Computed values

| formula | space group | case | functional | remark | result |
|---|---|---|---|---|---|
| tetragonal MnCoB₂ | I4̄m2 | - | DFT (LDA) | - | DOS within ~0.2 eV of E_F 0.658 states/eV per atom; spin polarisation of the electronic states near the Fermi level 41.71 %; maximum local spin moment 1.292 μB |
| W2Mo3 | C2/m | +0.75% uniaxial strain along [100] | EAM (force field) | - | strain energy per atom 1.018 meV/atom; uniaxial stress (+ tensile, − compressive) 2.749 GPa |
| demicheleite-(Cl) (BiSCl) | - | uniaxially strained by -3% along [010] | PBEsol+D3(BJ) | - | harmonic mean of the directional hole effective masses 0.689 m_e |
| orthorhombic GaAlAs₂ | Pmc2₁ | - | AM05 | doubtful: it includes the strain energy of another functional's geometry | enthalpy of formation -0.38 eV per atom |